Calculated properties

optPBE-vdW predicts that Nb₆PdAu (space group Pm3̄, no. 200) has a D(E) averaged from about 0.4 eV below to about 0.4 eV above EF of 1.163 states/eV per atom and an enthalpy of mixing ΔH_mix from the Pm3̄n end members Nb₃Au and Nb₃Pd of 1.031 meV per atom. vdW-DF2 predicts that Ga₂TeSe (space group P6̄m2, no. 187) (uniaxial strain ∥ [112̄0]: -2.4%) has a strain energy per atom of 3.392 meV per atom and a uniaxial tensile stress (negative in compression) of -1.450 GPa. MS2 predicts that K₃ClBr₂ (space group P3̄m1, no. 164) (remark: doubtful: it includes the strain energy of another functional's geometry) has a formation energy of -1.98 eV per atom. PBEsol predicts that TiAlO3 (space group R-3) (-0.5% biaxial strain in the (0001) plane) (remark: without LO-TO splitting) has a highest-frequency Γ mode without LO–TO splitting of 720 cm^-1. HSE06 gives TiRhCu (space group C2/c, no. 15) (+4.5% biaxial strain parallel to (010), zero out-of-plane strain) a D(E) averaged from about 0.2 eV below to about 0.2 eV above EF of 0.357 states/eV per atom, a strain energy per atom of 67.12 meV per atom and an average in-plane stress (σxx + σyy)/2 (tensile > 0) of 15.23 GPa. PBEsol predicts that In₆AlAs₆Sb (space group R3m, no. 160) (with the lattice vectors of In₆AlP₆Sb) has a frequency of the lowest Γ-point optical mode (negative values denote imaginary frequencies) of 15.79 cm^-1. r²SCAN+D3(BJ) predicts that SiN2 (space group Pa-3) (+1% uniaxial strain along [111]) has a total (electronic + ionic) dielectric constant of 10.6. r2SCAN predicts that MgCdSi2As4 (space group I-4) (-2.4% uniaxial strain along [110]) (remark: without LO-TO splitting) has a highest-frequency Γ mode without LO–TO splitting of 394 cm^-1. PBEsol gives Cd₃Al₂Se₆ (space group R3, no. 146) a Debye temperature from elastic constants of 196.7 K. HSE06 predicts that CuZr₂ (space group C2/m, no. 12) (pressurized to 2.5 GPa) has a D(E) averaged from about 0.2 eV below to about 0.2 eV above EF of 0.693 states/eV per atom. LDA predicts that Pb2TeBr2 (space group R-3m) has a frequency of the lowest Γ-point optical mode (negative values denote imaginary frequencies) of 43.85 cm^-1. LDA predicts that ScInBiO₂ (space group I4mm, no. 107) (+2.4% biaxial strain parallel to (001), zero out-of-plane strain) has a D(E) averaged from about 0.2 eV below to about 0.2 eV above EF of 0.250 states/eV per atom. LDA gives ScInAlN₃ (space group P3m1, no. 156) (pressurized to 8 GPa) a volume of 10.1 Å³/atom. AM05 gives Ti₅Fe (space group P4/mmm, no. 123) a formation energy of -0.12 eV per atom. HSE06 gives AgInRuH₆ (space group P312, no. 149) (remark: doubtful: the cell is unstable against strain in DFT) an elastic stiffness constant C11 of 151.4 GPa, an elastic stiffness constant C12 of 92.20 GPa, an elastic stiffness constant C13 of 26.21 GPa, an elastic stiffness constant C33 of 71.76 GPa and an elastic stiffness constant C44 of -6.92 GPa. r²SCANh predicts that NaSrAs (space group F4̄3m, no. 216) (with the lattice vectors of NaSrP) has a calculated lowest direct band-gap energy E_dir of 2.598 eV.